Simulation summary

Calculations on BaGe<sub>2</sub>O<sub>5</sub> (space group Cmce) (at T = 300 K) with r²SCAN yield a frequency below which heat is carried (50%) of 59 cm-1 and a frequency below which heat is carried (90%) of 246 cm-1.
Calculations on Cs<sub>2</sub>Cu<sub>2</sub>TiSe<sub>4</sub> (space group P4<sub>2</sub>/mcm) (at T = 300 K) with r²SCAN+rVV10 yield a frequency below which heat is carried (50%) of 39 cm-1 and a frequency below which heat is carried (90%) of 89 cm-1.
Calculations on Ca<sub>2</sub>BiF (space group P2<sub>1</sub>/c) (at T = 300 K) with r²SCAN+rVV10 yield a frequency below which heat is carried (50%) of 31 cm-1 and a frequency below which heat is carried (90%) of 171 cm-1.
Calculations on TaON (space group C2/m) (at T = 600 K) with r²SCAN yield a frequency below which heat is carried (50%) of 60 cm-1 and a frequency below which heat is carried (90%) of 313 cm-1.
Calculations on BaRh2Ge4S6 (space group Pbca) (at 600 K) with r²SCAN yield a frequency below which heat is carried (50%) of 44 cm-1 and a frequency below which heat is carried (90%) of 101 cm-1.